Simulation summary

MnLi2F5 [C2/c, #15] by r2SCAN+U → percentage lattice strain Δa/a at 1% volume dilatation 0.53, Δb/b (%) per 1% ΔV/V 0.17, Δc/c0 in percent at a ΔV/V0 of 1% 0.35
TbFeO3 [Pnma], at 300 K by r2SCAN+U → upper cut-off frequency enclosing 50% of the integrated spectral thermal conductivity κ(ω) 62 cm-1, upper cut-off frequency enclosing 90% of the integrated spectral thermal conductivity κ(ω) 232 cm-1